Computed values

Formula & Space group & Method & Result \\
\hline
W2MoTe2Se4 & P-6m2 & r2SCAN+rVV10 & V$_{zz}$(Te) -19.5 ×10²¹ V/m²; Te quadrupolar asymmetry parameter η$_{Q}$ 0.00 \\
lithium rhenium nitride Li$_{5}$ReN$_{4}$ & No. 59 & DFT (r2SCAN) & V$_{zz}$(Re) 11.1 ×10²¹ V/m²; Re quadrupolar asymmetry parameter η$_{Q}$ 0.35; modulus of the rhenium nuclear quadrupole coupling e²Qq/h 521 MHz; highest nuclear quadrupole resonance frequency of rhenium 153 MHz \\
Sc4Ru7Si6 & Im-3m & DFT (r2SCAN) & V$_{zz}$(Sc) 5.70 ×10²¹ V/m²; Sc quadrupolar asymmetry parameter η$_{Q}$ 0.00; modulus of the scandium nuclear quadrupole coupling e²Qq/h 30.3 MHz; highest nuclear quadrupole resonance frequency of scandium 6.50 MHz; V$_{zz}$(Si) 0.87 ×10²¹ V/m²; Si quadrupolar asymmetry parameter η$_{Q}$ 0.00 \\
La6PTe3S2 & C2/m & r2SCAN+rVV10 & V$_{zz}$(P) 0.25 ×10²¹ V/m²; P quadrupolar asymmetry parameter η$_{Q}$ 0.03; V$_{zz}$(S) 0.05 ×10²¹ V/m²; S quadrupolar asymmetry parameter η$_{Q}$ 0.10; modulus of the sulfur nuclear quadrupole coupling e²Qq/h 0.088 MHz; highest nuclear quadrupole resonance frequency of sulfur 0.044 MHz \\
sodium barium uranium oxide NaBa$_{4}$U$_{3}$O$_{12}$ & No. 229 & r2SCAN+U & V$_{zz}$(Na) 0.00 ×10²¹ V/m²; V$_{zz}$(Ba) -1.69 ×10²¹ V/m²; Ba quadrupolar asymmetry parameter η$_{Q}$ 0.00; modulus of the barium nuclear quadrupole coupling e²Qq/h 9.64 MHz; highest nuclear quadrupole resonance frequency of barium 4.82 MHz \\
Sc$_{10}$Si$_{3}$Sb$_{3}$ & No. 189 & DFT (r2SCAN) & V$_{zz}$(Si) 2.84 ×10²¹ V/m²; Si quadrupolar asymmetry parameter η$_{Q}$ 0.31; V$_{zz}$(Sb) 11.1 ×10²¹ V/m²; Sb quadrupolar asymmetry parameter η$_{Q}$ 0.10; modulus of the antimony nuclear quadrupole coupling e²Qq/h 146 MHz; highest nuclear quadrupole resonance frequency of antimony 43.7 MHz \\
sodium yttrium cadmium fluoride NaYCdF$_{6}$ & No. 143 & DFT (r2SCAN) & V$_{zz}$(Na) 1.51 ×10²¹ V/m²; Na quadrupolar asymmetry parameter η$_{Q}$ 0.00; modulus of the sodium nuclear quadrupole coupling e²Qq/h 3.80 MHz; highest nuclear quadrupole resonance frequency of sodium 1.90 MHz; V$_{zz}$(Y) -1.85 ×10²¹ V/m²; Y quadrupolar asymmetry parameter η$_{Q}$ 0.00 \\
Hf-Co-Cu compound Hf$_{2}$Co$_{3}$Cu$_{4}$ & No. 69 & DFT (r2SCAN) & V$_{zz}$(Hf) 3.59 ×10²¹ V/m²; Hf quadrupolar asymmetry parameter η$_{Q}$ 0.01; modulus of the hafnium nuclear quadrupole coupling e²Qq/h 293 MHz; highest nuclear quadrupole resonance frequency of hafnium 62.7 MHz; V$_{zz}$(Cu) -3.19 ×10²¹ V/m²; Cu quadrupolar asymmetry parameter η$_{Q}$ 0.80 \\
Sr-In-Ga compound SrIn$_{5}$Ga$_{2}$ & No. 71 & DFT (r2SCAN) & V$_{zz}$(Sr) 4.13 ×10²¹ V/m²; Sr quadrupolar asymmetry parameter η$_{Q}$ 0.04; modulus of the strontium nuclear quadrupole coupling e²Qq/h 30.5 MHz; highest nuclear quadrupole resonance frequency of strontium 5.08 MHz; V$_{zz}$(Ga) -3.92 ×10²¹ V/m²; Ga quadrupolar asymmetry parameter η$_{Q}$ 0.03 \\
copper manganese tin telluride Cu$_{2}$MnSnTe$_{4}$ & No. 121 & r2SCAN+rVV10 & V$_{zz}$(Cu) -0.50 ×10²¹ V/m²; Cu quadrupolar asymmetry parameter η$_{Q}$ 0.01; modulus of the copper nuclear quadrupole coupling e²Qq/h 2.66 MHz; highest nuclear quadrupole resonance frequency of copper 1.33 MHz; V$_{zz}$(Mn) -0.33 ×10²¹ V/m²; Mn quadrupolar asymmetry parameter η$_{Q}$ 0.05 \\
potassium lithium ruthenium oxide KLi$_{6}$RuO$_{6}$ & No. 166 & DFT (r2SCAN) & V$_{zz}$(K) -2.51 ×10²¹ V/m²; K quadrupolar asymmetry parameter η$_{Q}$ 0.00; modulus of the potassium nuclear quadrupole coupling e²Qq/h 3.65 MHz; highest nuclear quadrupole resonance frequency of potassium 1.83 MHz; V$_{zz}$(Li) 0.21 ×10²¹ V/m²; Li quadrupolar asymmetry parameter η$_{Q}$ 0.41 \\
Ta-Mo-Fe compound Ta$_{4}$Mo$_{3}$Fe & No. 47 & DFT (r2SCAN) & V$_{zz}$(Fe) 1.95 ×10²¹ V/m²; Fe quadrupolar asymmetry parameter η$_{Q}$ 0.29 \\